DFT results

According to LDA, ordered Na0.75Li0.25H (space group Pm-3m, cubic) has a shear sound speed (polycrystalline) of 4.295 km s⁻¹ and a θD from elastic constants of 618.4 K. At the LDA level, Sc3ZnN (space group Pm-3m, cubic) shows a softest optical mode frequency at q = 0 (negative if unstable) of 138.3 cm⁻¹. According to rev-vdW-DF2, AlB2N3 (space group Cm) (-2% uniaxial strain along [100]) has an atomic volume of 8.5 Å3/atom. According to LDA, ordered Ge0.125Si0.875 (space group I-42m, tetragonal) (under biaxial strain of +3% in the (001) plane) has an atomic volume of 20.7 Å3/atom.